Simulation summary

With WC, we obtain for the (0001) ScCd3 surface (space group P6_3/mmc, No. 194) (4.8 Å film) a density of states within about 0.2 eV of the Fermi level of 1.241 states/eV per atom.
Calculations on the (100) Li3GaAl2O6 surface (space group C2/m, No. 12) (4.3 Å film) with PBE0@PBE yield a calculated smallest direct gap of 4.665 eV.
Calculations on the (110) Cs2PtH3F3 surface (space group Fmm2, No. 42) (12.4 Å film) with PBEsol yield an ionization energy of 5.49 eV.
With MACE-MPA-0 (machine-learned potential), we obtain for VCrH (space group Cm, No. 8) a volume of 9.1 Å³ per atom.
Calculations on a neutral H interstitial defect (H(i)) in Sn3SiO8 (space group Cmmm, No. 65) (24-atom cell, from the pure elements) with LDA yield a formation energy of 0.24 eV.
With LDA, we obtain for a Bi-on-Si substitution (Bi(Si)) in zinc silicon nitride (space group P3m1, No. 156) (under +1.2% of biaxial strain in the (0001) plane (on the ordered crystal's own axes), 1 in 9) (remark: doubtful: it includes the strain energy of another functional's geometry) a substitution energy of 4.15 eV.
Calculations on Nb2W3 (space group Fmmm, No. 69) with PBE yield a formation energy of -0.05 eV per atom.
With rev-vdW-DF2, we obtain for a sheet of NbWS4 (space group Cm) (1 layer) a cleavage energy of 0.42 J/m².
Calculations on the (001) chromium monoboride surface (space group Cmcm, No. 63) (15.9 Å film) with PBEsol yield a work function of 4.82 eV. As measured, CrB (Cmcm) has a work function of 3.02 eV (extrapolated to 0 K from linear high-temperature dependence).
With PET-OMat-S (machine-learned potential), we obtain for the (11-20) In2PAs surface (space group R-3m, No. 166) (5.9 Å film) a surface energy of 0.54 J/m².
Calculations on a neutral Hg-on-Cd antisite (Hg(Cd)) in CdHg3SeTe3 (space group Pmm2, No. 25) (32-atom cell, from the pure elements) with PBEsol yield a formation energy of 0.41 eV.
Calculations on the (010) SnGeTe2 surface (space group Cm, No. 8) (12.9 Å film) with revPBE yield an electron affinity of 3.83 eV.
Calculations on a Ga-on-Sn substitution (Ga(Sn)) in CuCrSnS4 (space group Imma, No. 74) (1 in 4) with HSE06 (remark: doubtful) yield a net spin moment of the cell of 0.000 μB and a largest spin moment on one atom of 2.980 μB.
Calculations on C54 titanium digermanide with PBE yield a density of states within about 0.2 eV of the Fermi level of 0.374 states/eV per atom.
Calculations on the (11-20) surface of WC-type VN (space group P-6m2) (9.5 Å film) with SevenNet-l3i5 (machine-learned potential) yield a surface energy of 3.04 J/m².
With PBEsol, we obtain for the (100) In2Ga3As5 surface (space group I-4m2, No. 119) (8.2 Å film) a mean distance to the nearest neighbour of 2.482 Å, a distance between the film's outermost nuclei of 6.786 Å and a shortest distance between two atoms of 2.420 Å.